First-principles data

r²SCAN predicts that In₄LaNi(100) (#63) (non-spin-polarized) has a work function Φ of 3.95 eV.